Calculated properties

HSE predicts that Ti3Te2Se (R32) has a lowest optical phonon at the zone centre (negative if imaginary) of 122.8 cm⁻¹.
PET-MAD-S 1.6 (machine-learned potential) gives AgPt4La (P-6m2) a lowest optical phonon at the zone centre (negative if imaginary) of 27.51 cm⁻¹.
optB88-vdW gives galena (PbS) (Fm-3m) (+0.5% uniaxial strain along [110]) a lowest optical phonon at the zone centre (negative if imaginary) of 31.82 cm⁻¹.
r²SCAN gives Mo2ZrSiC4 (P3m1) (+0.5% biaxial strain in the (10-10) plane) a lowest optical phonon at the zone centre (negative if imaginary) of 84.40 cm⁻¹.
GGA-PBEsol predicts that Rb3AuC4N4 (R3c) (on the lattice of K3AuC4N4) has a lowest optical phonon at the zone centre (negative if imaginary) of 30.07 cm⁻¹, a mean electronic relative permittivity of 2.849, a long-wavelength refractive index (mean over directions) of 1.688 and a birefringence (extraordinary less ordinary index) of -0.015.
Stillinger-Weber (force field) gives Zn4SSe2Te (R3m) a lowest optical phonon at the zone centre (negative if imaginary) of 55.59 cm⁻¹.
GGA-PBEsol predicts that K2NaOCl (P4/mbm) has a lowest optical phonon at the zone centre (negative if imaginary) of -26.09 cm⁻¹, a mean electronic relative permittivity of 2.853 and a long-wavelength refractive index (mean over directions) of 1.689.
GGA-PBEsol gives PtV2C (R3m) a lowest optical phonon at the zone centre (negative if imaginary) of 118.7 cm⁻¹.
HISS gives Sn2RbCsO3 (R-3m) (-0.8% biaxial strain in the (10-10) plane) a lowest optical phonon at the zone centre (negative if imaginary) of 49.30 cm⁻¹.
GGA-PBEsol gives K6O2S (P-31m) (at 3 GPa) a lowest optical phonon at the zone centre (negative if imaginary) of -52.61 cm⁻¹.
MACE-MPA-0 (machine-learned potential) gives SnZr4PN2 (P-6m2) a lowest optical phonon at the zone centre (negative if imaginary) of 80.23 cm⁻¹.
HSE12s predicts that Ga2AuLa (R-3m) has a lowest optical phonon at the zone centre (negative if imaginary) of 70.54 cm⁻¹.